Computed values

Calculations on Ge2 Hf1 O16 Si2 Sn3 (P1, no. 1) with MACE-MPA-0 (machine-learned potential) (remark: doubtful: the cell and its end members may not have kept one structure) yield a ΔE_mix vs. C2 Sn2GeSiO8 and C2 Hf2GeSiO8 of 3.931 meV per atom.